Calculated properties

Task: estimate the DFT (r2SCAN) result for the Mössbauer signal from 197Au nuclei in Au$_{2}$TiAl [No. 225].
Answer: QS(Au) 0.00 mm/s